Computed values

According to rev-vdW-DF2, SiH3SiH2 adsorbed on the silicon-terminated (112) face of tetragonal MoSi2 already covered with 7.3 oxygen atoms per square nanometer (A = 1.24 nm²) (remark: the surface itself rearranges; the layer rearranges into a lower form than its reference; the layer has a lower arrangement that the search missed; may include a further rebuilding of the surface) has a shortest bond from adsorbate Si to surface Si of 2.37 Å, a longest Si-H bond length within the adsorbate of 1.51 Å and a Si-Si bond length within the adsorbate of 2.35 Å.
At the rev-vdW-DF2 level, atomic Si adsorbed on Si-terminated NbSi2(10-12) shows a shortest bond from adsorbate Si to surface Si of 2.33 Å and a shortest bond from adsorbate Si to surface Nb of 2.86 Å.
At the rev-vdW-DF2 level, SiClI on Si-terminated tetragonal WSi2(112) shows a shortest bond from adsorbate Si to surface Si of 2.28 Å, a shortest bond from adsorbate Si to surface W of 2.54 Å, a Cl-Si bond length within the adsorbate of 2.09 Å and a Si-I bond length within the adsorbate of 2.51 Å.
At the rev-vdW-DF2 level, SiH2Cl adsorbed on a silicon-terminated C54 TiSi2(111) surface already carrying 3.7 N(CH3)2 per square nanometer (A = 1.36 nm²) (remark: the layer rearranges into a higher form than its reference, and a lower one may exist) shows a shortest bond from adsorbate Si to surface Si of 2.36 Å, a Si-H bond length within the adsorbate of 1.50 Å and a Si-Cl bond length within the adsorbate of 2.12 Å.
According to vdW-DF2, SiF2 adsorbed on the clean NiSi(010) surface, indexed in the Pnma setting with b shortest (adsorbed without dissociation, 0.89/nm²) (remark: the thin slab distorts; the surface is metastable, as it has a lower form; at best metastable, as a reacted form is lower in r2SCAN+rVV10) has a shortest bond from adsorbate Si to surface Si of 2.38 Å.
At the rev-vdW-DF2 level, SiH3SiH2 on Si-terminated TaSi2(10-12) with 6.5 I atoms per nm² preadsorbed (A = 1.53 nm²) (remark: the surface itself rearranges; an adsorbed state may be short-lived; the search may have missed a lower arrangement of the layer) shows a shortest bond from adsorbate Si to surface Si of 2.38 Å, a longest Si-H bond length within the adsorbate of 1.50 Å and a Si-Si bond length within the adsorbate of 2.36 Å.
At the rev-vdW-DF2 level, SiFCH3/NiSi2(111) (Si-terminated) shows a shortest bond from adsorbate Si to surface Si of 2.43 Å, a shortest bond from adsorbate Si to surface Ni of 2.84 Å, a C-H bond length within the adsorbate of 1.10 Å, a C-Si bond length within the adsorbate of 1.88 Å and a Si-F bond length within the adsorbate of 1.64 Å.